Calculated properties

crystal & system & method & remark & ΔE_vac vs. the unmodified surface (referenced to the potential deep in the slab) [eV] \\
\hline
initially bare tetragonal SrTiO3(001), TiO2-ended, after adsorbing 2.5 HF per nm² & 1.21 nm² cell & HSE06//r²SCAN+rVV10 & a rebuilt layer, which a real surface needn't reach & 0.71 \\
Si(111) with a full top-site H termination (one H per top Si atom) after adsorbing 3.5 H per nm² & A = 1.15 nm² per surface cell & RPBE//r²SCAN+rVV10 & a rebuilt layer, which a real surface needn't reach; r2SCAN+rVV10 missed its lab check on level shifts & 0.01 \\
hydroxylated monoclinic ZrO2(001) with a bridging OH coverage of 7.5 per nm², in which 7.5 OH per nm² have been replaced by F & A = 1.07 nm² per surface cell & r²SCAN+rVV10 & - & 0.88 \\
HF-treated Al2O3(1-102) (alpha phase, bare before treatment, 6.6 molecules adsorbed per nm²) & A = 1.22 nm² per surface cell & rev-vdW-DF2//r²SCAN+rVV10 & - & 1.93 \\
diamond(100)-(2×1), with one H on each dimer atom, after replacing 1.0 H per nm² by F & 1.01 nm² cell & HSE06//r²SCAN+rVV10 & r2SCAN+rVV10 missed its lab check on level shifts & 0.32 \\
hydroxylated rutile SnO2(110), with 4.7 terminal OH and 4.7 bridging OH per nm², after replacing 2.3 OH per nm² by Br & 1.29 nm² cell & r²SCAN+rVV10 & sensitive to the slab's thickness & 0.48 \\
initially clean m-WO3(001) with substitutional S_O at an areal density of 0.9 nm⁻² & A = 1.08 nm² per surface cell & HSE06//r²SCAN+rVV10 & - & -0.26 \\
GaN(10-10) terminated by one OH per top Ga and one H per top N, after OH→Cl substitution of 4.1 per nm² & A = 0.99 nm² per surface cell & HSE06//r²SCAN+rVV10 & - & 0.94 \\
AlN(0001) with 75% of the surface Al atoms terminated by NH2 and 25% by NH3, after adsorption of 6.0 HCl/nm² & A = 1.00 nm² per surface cell & rev-vdW-DF2//r²SCAN+rVV10 & the polar slab has an unscreened field & 1.42 \\
H-terminated Ge(100)-(2×1), one H per dimer atom, with 1.6 HF per nm² adsorbed & A = 1.28 nm² per surface cell & rev-vdW-DF2//r²SCAN+rVV10 & a rebuilt layer, which a real surface needn't reach; r2SCAN+rVV10 missed its lab check on level shifts & 0.34 \\
initially bare amorphous InGaZnO4, after replacing 3.4 O per nm² by 2 F each & 1.16 nm² cell & HSE06//r²SCAN+rVV10 & a rebuilt layer, which a real surface needn't reach; one patch of a glass that a learned potential made & 0.69 \\
initially pristine wurtzite ZnO(10-10) with HCl adsorbed at 3.0 nm⁻² & A = 1.34 nm² per surface cell & HSE06//r²SCAN+rVV10 & - & 0.51 \\
bixbyite Y2O3(111) − 4.6 O/nm² + 4.6 S/nm² (exchange on the bare surface) & A = 1.94 nm² per surface cell & rev-vdW-DF2//r²SCAN+rVV10 & a rebuilt layer, which a real surface needn't reach & 1.75 \\
initially unpassivated InP(110) with oxygen adsorbed to an areal density of 24.5 atoms/nm² & A = 1.47 nm² per surface cell & RPBE//r²SCAN+rVV10 & a rebuilt layer, which a real surface needn't reach; r2SCAN+rVV10 missed its lab check on level shifts & 1.59 \\
F-substituted H/4H-SiC(000-1) (one H atop each outermost C, 12.2 H per nm² replaced) & A = 0.98 nm² per surface cell & rev-vdW-DF2//r²SCAN+rVV10 & a rebuilt layer, which a real surface needn't reach; on the hexagonally stacked one of this polytype's two terraces; r2SCAN+rVV10 missed its lab check on level shifts & 4.19 \\
rearranged bare (0001)-oriented beta-Si3N4 surface after adsorbing 9.3 × 10¹⁴ H atoms/cm² & A = 1.50 nm² per surface cell & r²SCAN+rVV10 & a rebuilt layer, which a real surface needn't reach & -1.14 \\